Calculated properties

PET-OMAD-S (machine-learned potential) predicts that InGa3PAs3 in Pmm2 has an average volume per atom of 23.3 Å³/atom. rVV10 gives LiH₄CoO₄ in P1̄ a volumetric mass density of 3.097 g/cm³, a mean nearest-neighbor separation of 1.193 Å, a length of lattice vector a of 2.862 Å, a b of 5.008 Å, a c of 5.148 Å and an average distance from the Li site to its 4 nearest neighbors of 2.061 Å. PBE+D3(BJ) predicts that PbSnBr₆ in R3 has a C13 of 6.12 GPa, a C33 of 17.22 GPa, a C44 of 5.96 GPa and a ν_VRH of 0.299. DFT-PBEsol gives wurtzite CdS in P63mc (+1.2% biaxial strain in the (0001) plane) a length of lattice vector a of 4.179 Å, a c of 6.643 Å, a volumetric mass density of 4.775 g/cm³, a mean nearest-neighbor separation of 2.537 Å, a shortest center-to-vertex distance in the Cd coordination polyhedron of 2.537 Å and a largest Cd–ligand distance in the first coordination shell of 2.537 Å. Measurements on unstrained CdS (greenockite, hexagonal, P63mc) find a density of 4.82 g/cm³. Measurements on unstrained CdS (hexagonal, P63mc) find a = 4.14, c = 6.71 Å. PBE+D3(BJ) gives VSnS₄ in P2/m a magnetization M of 0.12 μB per atom. PET-OMAD-S (machine-learned potential) predicts that RuCu in Pm3̄m has an E_form of 0.48 eV per atom. SevenNet-l3i5 (machine-learned potential) predicts that CdCu₂O₃ in P3m1 (under biaxial strain of -0.8% in the (0001) plane) has a ΔE vs. the undeformed cell of 0.780 meV per atom and an avg. in-plane stress (+ = tension) of -1.167 GPa. DFT-PBE predicts that CrFeCo₂P₂ in P6̄2m has an average volume per atom of 11.0 Å³/atom.